First-principles data

BaTiAs₂ (P6₃/mmc, #194), ε_biax = +3.6% in the (0001) plane, all other strains zero
functional: HSE06
computed band gap: 0.00 eV

Ga₃AlPAs₃ (Amm2, #38)
functional: DD-PBE0
computed band gap: 1.47 eV

CaZn₂GaSi (I4̄m2, #119), constrained to the CaZn₂AlSi lattice
functional: GAM
computed band gap: 0.00 eV

Sn₂Pb₂S₂TeSe (Pm, #6), -1.2% axial strain in the [100] direction
functional: DD-RSH-CAM
computed band gap: 0.97 eV